DFT results

* fluorine-doped anatase TiO2 (I41/amd), 1.56% O-site substitution, 9.1×10²⁰ cm⁻³, without spin-orbit coupling, periodic arrangement of neutral dopant atoms, undoped bulk r2SCAN cell dimensions: TASK on r²SCAN geometries (remark: not checked against measurements) penetration of the Fermi level into the conduction band 0.296 eV
* one Nb atom in Al(111) (substitutional site, top surface layer): r²SCAN+rVV10 on rescaled rev-vdW-DF2 geometries (remark: the same calculation in rev-vdW-DF2 missed its lab check on pure metals) E_sub (Nb replacing Al, solid Nb and Al as references) -0.50 eV, seg. energy (ref. like site at depth 4.7 Å, negative favors this site) 0.77 eV
* interstitial O near the Al2SiO5/GaN(0001) interface, GaN(000-1) N-face/amorphous Al2SiO5, interface 2, 1.3 Å into the Al2SiO5, bonds to 2 Al + 1 Si (q = +2), to 3 Al (q = -2): HISS (remark: one site in one model; the defect moves or rebonds away from this site; the same calculation in HSE06 missed its lab check) effective correlation energy U_eff at charge state +1 0.69 eV
* α-cristobalite SiO2(101) with 4.9 single silanols per nm², C atom (in a molecule with no bond to the surface; bonded to 3 H and C; one of 6 alike) of intact adsorbed W(NtBu)2(NMe2)2, coverage 0.61 per nm²: r²SCAN ΔSCF on r²SCAN+rVV10 geometries (remark: its lab check passed, but had no case like this) EB(C 1s) (adsorbate-free surface E_vac = 0, calibrated to one experimental line) 290.13 eV